Calculated properties

r²SCAN predicts that H diffusion along the (10-11)[1-210] symmetric tilt grain boundary in hcp Ti (remark: this method missed its lab check) has a relative energy of substitutional H, referenced to the most stable H state there of 1.26 eV and an excess energy of H on an interstitial site over the most favorable H configuration there of 0.00 eV.
PBEsol gives H diffusion along the Σ13 (31-40)[0001] symmetric tilt grain boundary in hcp Ru (remark: the same calculation in r2SCAN missed its lab check) a relative energy of substitutional H, referenced to the most stable H state there of 1.16 eV and an excess energy of H on an interstitial site over the most favorable H configuration there of 0.00 eV.
r²SCAN gives H diffusion along the Σ17 (410)[001] symmetric tilt grain boundary in fcc Cu (remark: this method missed its lab check) a relative energy of substitutional H, referenced to the most stable H state there of 0.37 eV and an excess energy of H on an interstitial site over the most favorable H configuration there of 0.00 eV.